{"compound": "isolated slab with 6 metal-atom layers built from bulk P21/c HfO2 in the (100) orientation", "system": "H2O coverage of 3 per 27 Å² on each side", "method": "LDA on r2SCAN+rVV10 geometries", "remark": "not checked against measurements", "energy with respect to the bulk monoclinic (P21/c) phase and isolated H2O at 0 K [meV per cation]": -271.1}
{"compound": "isolated slab with 8 metal-atom layers built from bulk P21/c ZrO2 in the (-101) orientation", "system": "H2O coverage of 3 per 35 Å² on each side", "method": "r2SCAN+rVV10", "remark": "not checked against measurements", "energy with respect to the bulk monoclinic (P21/c) phase and isolated H2O at 0 K [meV per cation]": -77.4}
{"compound": "isolated slab with 6 metal-atom layers built from bulk P21/c Hf0.5Zr0.5O2 in the (100) orientation", "system": "interleaved Hf and Zr planes, top and bottom surfaces each with 4 H2O adsorbed per 27 Å² cell", "method": "HSE06 on r2SCAN+rVV10 geometries", "remark": "not checked against measurements", "energy with respect to the bulk monoclinic (P21/c) phase and isolated H2O at 0 K [meV per cation]": -176.0}